DFT results

Task: estimate the DFT (r2SCAN) result for a nanosheet of 2H-niobium disulphide (4 layers).
Answer: density of states within about 0.2 eV of the Fermi level 0.895 states/eV per atom

Task: estimate the DFT (PBE) result for the (11-20) surface of Cu3Zn (R-3m) (3.8 Å film).
Answer: density of states within about 0.2 eV of the Fermi level 0.318 states/eV per atom

Q: What does DFT (PBE) give for the (11-20) surface of Si2CGe (P3m1) (5.2 Å film)?
A: The density of states within about 0.2 eV of the Fermi level is 0.460 states/eV per atom.

Task: estimate the DFT (PBEsol) result for full-Heusler LiPd₂Ge.
Answer: density of states within about 0.2 eV of the Fermi level 0.445 states/eV per atom and mean Fermi velocity 7.159 10⁵ m/s

Q: What does DFT (PBEsol) give for CdGeN₂ (cadmium germanium nitride) (P3m1, #156)?
A: The density of states within about 0.2 eV of the Fermi level is 0.123 states/eV per atom.

Task: estimate the DFT (LDA) result for NbMoSe4 (Cm).
Answer: density of states within about 0.2 eV of the Fermi level 0.558 states/eV per atom

Q: What does DFT (PBEsol) give for the (010) surface of ReCoP (Pnma) (7.5 Å film)?
A: The density of states within about 0.2 eV of the Fermi level is 0.898 states/eV per atom.

Task: estimate the DFT (PBE) result for GaAlNAs (P3m1, #156).
Answer: density of states within about 0.2 eV of the Fermi level 0.136 states/eV per atom and mean Fermi velocity 3.876 10⁵ m/s

Task: estimate the DFT (PBE) result for a thin (0001)-oriented layer of Mg₃Sn (about 10 Å thick) (remark: doubtful).
Answer: density of states within about 0.2 eV of the Fermi level 0.348 states/eV per atom

Q: What does DFT (LDA) give for a (101̄0) slab of L11 NiCu (4.9 Å film)?
A: The density of states within about 0.2 eV of the Fermi level is 1.292 states/eV per atom.

Task: estimate the DFT (r2SCAN) result for a (1 1 0) slab of V₂MoRu (Fm3̄m, #225) (8.5 Å film).
Answer: density of states within about 0.2 eV of the Fermi level 0.799 states/eV per atom

Task: estimate the DFT (PBEsol) result for PdPtGeSi (Pmn2₁, #31).
Answer: density of states within about 0.2 eV of the Fermi level 0.254 states/eV per atom

Task: estimate the DFT (LDA) result for a (112̄0) slab of EuGe2-type calcium disilicide (P3̄m1, #164) (11.6 Å film).
Answer: density of states within about 0.2 eV of the Fermi level 0.225 states/eV per atom

Task: estimate the DFT (LDA) result for a (1 1 1) slab of Fe₃Ge (Pm3̄m, #221) (4.2 Å film).
Answer: density of states within about 0.2 eV of the Fermi level 1.241 states/eV per atom, spin polarisation near the Fermi level -73.45 % and largest spin moment on one atom 2.526 μB

Task: estimate the DFT (LDA) result for HfZr₂N₃ (P3̄m1, #164).
Answer: density of states within about 0.2 eV of the Fermi level 0.297 states/eV per atom

Task: estimate the DFT (PBE) result for the (010) surface of NiSi (Pmmn) (4.9 Å film).
Answer: density of states within about 0.2 eV of the Fermi level 0.535 states/eV per atom

Q: What does DFT (r2SCAN) give for a (112̄0) slab of ordered Ta₀.₅Nb₀.₅C (P6̄m2, #187) (7.4 Å film)?
A: The density of states within about 0.2 eV of the Fermi level is 0.448 states/eV per atom.

Q: What does DFT (r2SCAN) give for a thin (001)-oriented layer of TaC (tantalum monocarbide) (about 11 Å thick, with Hf for the outermost Ta)?
A: The density of states within about 0.2 eV of the Fermi level is 0.292 states/eV per atom.

Task: estimate the DFT (PBE) result for a (1 0 0) slab of AuCuBi (P4/nmm, #129) (4.2 Å film).
Answer: density of states within about 0.2 eV of the Fermi level 0.540 states/eV per atom

Task: estimate the DFT (PBE) result for a (1 0 0) slab of ordered Zr₀.₅Ti₀.₅GeSi (C2, #5) (6.6 Å film).
Answer: density of states within about 0.2 eV of the Fermi level 0.591 states/eV per atom

Q: What does DFT (LDA) give for a (0 1 0) slab of TiTaSi₄ (P2₁/m, #11) (7.2 Å film)?
A: The density of states within about 0.2 eV of the Fermi level is 0.425 states/eV per atom.

Task: estimate the DFT (PBEsol) result for a (0 1 0) slab of In₂SbBi (P2₁/m, #11) (4.8 Å film) (remark: doubtful: the cells may differ in a second way, such as a distortion that only some of them made, so their differences needn't come from the stated change).
Answer: density of states within about 0.2 eV of the Fermi level 0.239 states/eV per atom

Task: estimate the DFT (LDA) result for a (1 1 0) slab of L10 AuCu (10.1 Å film).
Answer: density of states within about 0.2 eV of the Fermi level 0.302 states/eV per atom

Q: What does DFT (PBEsol) give for a (101̄0) slab of ZrTa₂C₃ (P3̄m1, #164) (11.0 Å film)?
A: The density of states within about 0.2 eV of the Fermi level is 0.283 states/eV per atom.

Q: What does AM05 give for a (1 0 0) slab of MnVP₂ (Pmn2₁, #31) (9.2 Å film) (remark: doubtful)?
A: The density of states within about 0.2 eV of the Fermi level is 0.863 states/eV per atom.

Task: estimate the DFT (PBE) result for Cu2Sb (P4/nmm).
Answer: density of states within about 0.2 eV of the Fermi level 0.316 states/eV per atom

Task: estimate the DFT (PBEsol) result for a (0 1 0) slab of InSn (C2/m, #12) (8.5 Å film).
Answer: density of states within about 0.2 eV of the Fermi level 0.619 states/eV per atom

Q: What does DFT (PBE) give for TiMnZnPb (Pmm2)?
A: The density of states within about 0.2 eV of the Fermi level is 0.807 states/eV per atom, the spin polarisation near the Fermi level is 10.10 % and the largest spin moment on one atom is 2.896 μB.

Task: estimate the MS2 result for a thin (001)-oriented layer of HfVGe (about 7 Å thick (on the ordered crystal's own axes)).
Answer: density of states within about 0.2 eV of the Fermi level 0.737 states/eV per atom

Task: estimate the DFT (PBEsol) result for a (1 1 1) slab of face-centered cubic cobalt (12.2 Å film).
Answer: density of states within about 0.2 eV of the Fermi level 1.000 states/eV per atom, spin polarisation near the Fermi level -69.50 % and largest spin moment on one atom 1.746 μB

Task: estimate the DFT (PBEsol) result for a thin (001)-oriented layer of CaSi (calcium monosilicide) (about 8 Å thick).
Answer: density of states within about 0.2 eV of the Fermi level 0.484 states/eV per atom

Q: What does DFT (PBEsol) give for a (1 0 0) slab of TiNbGe₂ (Cmmm, #65) (3.6 Å film)?
A: The density of states within about 0.2 eV of the Fermi level is 1.394 states/eV per atom.